First-principles data

* tungsten diselenide in P63mc, electrons: HSE06+SOC highest power factor over relaxation time (with a coefficient of at least 100 microvolt per K, 300 K) 13 ×10¹⁰ W/(m K² s)